Compound  Symmetry  Case  Method  Average distance between the defect Si and its 4 neighbouring As atoms in a supercell of 64 lattice sites sampled at a single k-point [Å]  Average distance between the defect Mg and its 4 neighbouring As atoms in a supercell of 64 lattice sites sampled at a single k-point [Å]
zinc-blende GaAs  F-43m  Mg on Ga's site next to Si on Ga's site, charge 0, Cs symmetry  PBEsol at r2SCAN's lattice  2.394  2.538